{"formula": "amorphous In-Zn mixed oxide with a molar In-to-Zn ratio of 2:1", "case": "O atom (of a hydroxyl; neighbours Zn at 2.09 Å (which has 3 O), In at 2.33 Å (6 O), In at 2.35 Å (6 O); H at 0.982 Å; 0.98 Å from the defect) at interstitial H (charge -1; as a hydroxyl; nearest metals Zn at 2.4 Å, Zn at 2.6 Å, In at 2.7 Å, In at 2.8 Å and In at 2.8 Å)", "xc": "r2SCAN", "remark": "not checked against measurements; a learned potential made the glass; it may ionize in a larger cell; metals trap two of the electrons, and in HSE06 such forms are almost never as stable as charge +1; without the cell's charged background, about 0.2 eV higher per unit of positive charge; with the core hole its sign may differ", "initial-state O 1s core-level binding energy shift relative to the O average in the defect-free film [eV]": 0.99, "ΔEB(O 1s, initial state) with respect to the same site in the defect-free cell [eV]": 1.38}